Computed values

crystal  symmetry  system  expt.  functional  remark  result
CdGeO₃  R3̄c, no. 167  +2% biaxial (0001) strain at constant perpendicular cell length  -  DFT-PBEsol  -  mean nearest-neighbour distance 2.004 Å; d_min(O–first shell) 1.950 Å; longest O bond length in the first coordination shell 1.950 Å
La₂O₂Te  I4/mmm, no. 139  -  -  DFT-PBE  without LO-TO splitting  highest Γ-point phonon frequency 405 1/cm
Ge₂InSbTe₅  P3m1, no. 156  -3% uniaxial strain parallel to [11̄00]  -  rVV10  -  mean strain normal to the load axis 1.122 %
ordered Sc₀.₅In₀.₅N  R3̄m, no. 166  -  -  DFT-r2SCAN  -  reciprocal of the direction-averaged inverse hole effective mass 0.426 m₀; Voigt–Reuss–Hill shear modulus 126.2 GPa; Hill-averaged Young's modulus 312.8 GPa; elastic stiffness coefficient c11 394.9 GPa; elastic stiffness coefficient c12 113.1 GPa
AlInO₃  P6₃/mmc, no. 194  lattice parameters set to ScInO₃ values  -  DFT-HSE06  -  calculated electronic band gap 2.8 eV
MgZnSn₂O₆  R3, no. 146  -  -  HSE06@PBE  -  calculated electronic band gap 3.8 eV
CdZnAl4O8  F-43m  -  -  MACE-MPA-0 (machine-learned potential)  -  V/N 10 A^3/atom
Mg3CdN2I2  Cmm2  +2.4% uniaxial strain along [010]  -  DFT-PBEsol  -  longest Mg bond length in the first coordination shell 2.062 Å; mean strain normal to the load axis -0.615 %
A15 Ta₃Sb  -  -  -  DFT-r2SCAN  -  DOS near EF (about ±0.2 eV) 0.328 states/eV per atom
NbW  Cmmm, no. 65  -0.75% uniaxial strain parallel to [010]  -  DFT-PBE  without LO-TO splitting  highest Γ-point phonon frequency 225 1/cm
CdSnTe₂  P4mm, no. 99  -  -  DFT (LDA)  doubtful  average vF 4.575 10⁵ m/s
hexagonal LaCl₃  -  at p = 4 GPa  -  PET-OMAD-S (machine-learned potential)  -  V/N 24 A^3/atom
BaErMn2O5  P4/nmm  -  -  PBE+U  -  E_form -2.8 eV atom⁻¹
InGaO₃  C2/m, no. 12  at p = 8 GPa  InGaO3 (β-Ga2O3 type, C2/m) at ambient pressure: band gap = 3.3 eV (approximate)  DFT-PBEsol  -  calculated electronic band gap 1.6 eV
Fe₄Co₃Pd  P4/mmm, no. 123  -  -  PET-OMat-S (machine-learned potential)  -  V/N 12 A^3/atom
Lu2TaNbO8  P2  -1.5% uniaxial strain along [100]  -  DFT-PBE  -  reciprocal of the direction-averaged inverse hole effective mass 2.016 m₀; ΔE vs. the undeformed cell 2.047 meV per atom; uniaxial stress (tension positive) -3.425 GPa
ordered In₀.₇₅Ga₀.₂₅N  Pm, no. 6  +2% uniaxial strain parallel to [010]  -  DFT-r2SCAN  -  V/N 15 A^3/atom
WS₂  -  2D form, biaxial strain ε∥ = -2%  -  DFT-PBEsol  without LO-TO splitting  highest Γ-point phonon frequency 447 1/cm
HfZr₂TiO₈  I4̄2m, no. 121  +0.5% uniaxial strain parallel to [110]  -  DFT-PBEsol  -  V/N 11 A^3/atom
ordered Hf₀.₄Zr₀.₆O₂  I4/mmm, no. 139  +2.25% biaxial (001) strain at constant perpendicular cell length  -  DFT-PBE  -  reciprocal of the direction-averaged inverse hole effective mass 0.714 m₀; ΔE vs. the undeformed cell 20.30 meV per atom; average in-plane normal stress (+ tensile, − compressive) 12.89 GPa
WC-type TaC  P-6m2  -  TaC (cubic, Fm-3m): density = 14.65 g/cm³ (single crystal, 298 K)  DFT-PBEsol  -  crystal density 14.13 g cm⁻³; mean nearest-neighbour distance 2.258 Å; unit cell dimension a 3.025 Å; lattice constant c 2.862 Å; average distance from the C site to its 6 nearest neighbors 2.258 Å
ZrTiSiGe  Pm  at 12 GPa  -  PET-OMAD-S (machine-learned potential)  -  V/N 15 A^3/atom
TiSnSi₂O₈  P3, no. 143  -  -  DFT-PBE  -  crystal density 2.486 g cm⁻³; mean nearest-neighbour distance 1.712 Å; unit cell dimension a 5.338 Å; lattice constant c 9.492 Å; average distance from the Ti site to its 4 nearest neighbors 1.816 Å
IrAl₃  Pm3̄m, no. 221  -  -  DFT-PBEsol  -  transverse sound velocity vt of the polycrystalline aggregate 2.885 km/s; elastic Debye temperature θD 397.3 K
ordered Mg₀.₅Hg₀.₅S  R3m, no. 160  -2.4% uniaxial strain parallel to [112̄0]  -  DFT (LDA)  -  ΔE vs. the undeformed cell 2.137 meV per atom; uniaxial stress (tension positive) -1.189 GPa
corundum-type In₂O₃  R3̄c, no. 167  -  In2O3 (phase not stated): Young's modulus = 160.03 GPa (film, 298 K, crystallised by plasma bombardment at -800 V bias, on glass, 30 nm indentation depth, nanoindentation)  RPBE  -  Voigt–Reuss–Hill shear modulus 55.04 GPa; Hill-averaged Young's modulus 145.0 GPa; elastic stiffness coefficient c11 230.8 GPa; elastic stiffness coefficient c12 116.0 GPa; elastic stiffness coefficient c13 84.82 GPa
NiPd₅Ge₂Si  Pm, no. 6  -  -  MACE-MPA-0 (machine-learned potential)  without LO-TO splitting  highest Γ-point phonon frequency 334 1/cm
Ta2VC3  I4/mmm  +1.5% biaxial strain in the (001) plane  -  DFT-r2SCAN  -  V/N 11 A^3/atom
InSb-I  -  -  bulk modulus = 47.4 GPa (zincblende)  DFT-PBEsol  -  bulk modulus 41 GPa
HgBiO₂  P6₃/mmc, no. 194  at p = 6 GPa  -  MACE-MPA-0 (machine-learned potential)  -  V/N 19 A^3/atom
Mo2CuNiAl8  P4/mmm  -  -  DFT-PBEsol  -  DOS near EF (about ±0.4 eV) 0.197 states/eV per atom
ordered Ta₀.₂₅Nb₀.₇₅P  P1, no. 1  chemically ordered, Cm  -  DFT-r2SCAN  doubtful: it includes the strain energy of another functional's geometry  total energy with respect to the C2-ordered phase -0.013 meV per atom